Calculated properties

Sc₂PSe in P4/mmm, tetragonal by MACE-MPA-0 (machine-learned potential) (remark: without LO-TO splitting) -> highest-frequency Γ mode without LO–TO splitting 277 cm⁻¹
Ti₂NbHfC₄ in Cmmm, orthorhombic by optB88-vdW -> formation energy -0.93 eV per atom
27R-SiC in R3m, rhombohedral, -2% uniaxial strain along [0001] by r²SCAN -> lowest q = 0 optical phonon frequency ν_opt (minus sign if imaginary) 104.4 cm⁻¹, ε∞ (isotropic average) 6.576, long-wavelength index of refraction (isotropic average) 2.564, signed birefringence (nε − nω) 0.020; vs observed: unstrained SiC (α (4H or 6H)): size of the birefringence = 0.043 (single crystal, at 589 nm); unstrained SiC (α): electronic permittivity = 6.7 (from n squared); unstrained SiC (β (cubic)): refractive index = 2.63 (at 671 nm, approximate)
MnPd2In in Fm-3m, +1.5% biaxial strain in the (001) plane by r2SCAN+SOC -> calculated electronic band gap 0.00 eV